formula & space group & method & real part of the dielectric function at 633 nm & ε″(633 nm) \\
\hline
ScI2 & P63mc & r²SCAN+rVV10 & 2.9 & 0.39 \\
Co₄PdS₈ & C2/m & DFT-r2SCAN & 6.1 & 15 \\